DFT results

1. Ba2Pd6PtSi in C2/m, monoclinic: r²SCAN formation energy -0.60 eV per atom
2. Ni5RuPt4 in P4/mmm: r²SCAN mean Bader basin volume (Ni) 9.9 Å³, mean Bader basin volume (Ru) 14.1 Å³, mean Bader basin volume (Pt) 16.2 Å³